Computed values

According to r²SCAN, TaLu<sub>2</sub>LiO<sub>6</sub> (Pmn2<sub>1</sub>) has a shear modulus of elasticity of 64 GPa and an E-modulus of 167 GPa.
According to r²SCAN, Cs<sub>4</sub>LiMgFe<sub>2</sub>C<sub>12</sub>N<sub>12</sub> (R-3m) has a shear modulus of elasticity of 10 GPa and an E-modulus of 29 GPa.
At the r²SCAN level, LiSi2N3 (Cmc21) shows a shear modulus of elasticity of 132 GPa and an E-modulus of 314 GPa.
At the r²SCAN level, K2GeH6 (Fm-3m) shows a shear modulus of elasticity of 12 GPa and an E-modulus of 29 GPa.
According to r2SCAN+U, Tc<sub>3</sub>InCu<sub>3</sub>YO<sub>12</sub> (R-3) has a shear modulus of elasticity of 90 GPa and an E-modulus of 236 GPa.
At the r²SCAN level, ZnAl2Se4 (P-42c) shows a shear modulus of elasticity of 13 GPa and an E-modulus of 31 GPa.
At the r²SCAN level, Fe<sub>6</sub>LiP<sub>4</sub> (P-6m2) shows a shear modulus of elasticity of 87 GPa and an E-modulus of 211 GPa.
At the r²SCAN level, m-gallium telluride shows a shear modulus of elasticity of 11 GPa and an E-modulus of 26 GPa.
According to r²SCAN, W<sub>3</sub>IrYO<sub>12</sub> (R-3) has a shear modulus of elasticity of 20 GPa and an E-modulus of 52 GPa.
At the r²SCAN level, CoMnB<sub>3</sub> (Cmcm) shows a shear modulus of elasticity of 165 GPa and an E-modulus of 404 GPa.
According to r²SCAN, Cu<sub>5</sub>Ag<sub>4</sub>O<sub>10</sub> (P-1) has a shear modulus of elasticity of 18 GPa and an E-modulus of 49 GPa.
According to r²SCAN, IrW (Pnma) has a shear modulus of elasticity of 188 GPa and an E-modulus of 480 GPa.